DFT results

| crystal | system | functional | remark | net charge on Al from ground-state IAO population analysis [e] |
|---|---|---|---|---|
| ZrO$_2$ on Al$_2$O$_3$ (both amorphous) | Al atom (bonded to 1 H at 1.64 Å and 4 O at 1.82 to 1.92 Å; bonded to the added H; 2.5 Å into the amorphous Al2O3 from the interface) at interstitial H (charge -1; 3.1 Å into the amorphous Al2O3 from the interface) in a stack | HSE06 | one small model of the interface; includes a wider rearrangement of the stack | 1.11 |
| Al$_2$O$_3$ on (0001)-oriented SiC (4H polytype) | Al atom (bonded to 5 O at 1.82 to 2.01 Å; 1.7 Å from the defect's centre; 1.9 Å into the amorphous Al2O3 from the interface at the C face (000-1) of 4H-SiC) at an O vacancy (charge +2; 2.1 Å into the amorphous Al2O3 from the interface at the C face (000-1) of 4H-SiC) in a stack | HSE06 | one small model of the interface; includes a wider rearrangement of the stack | 1.28 |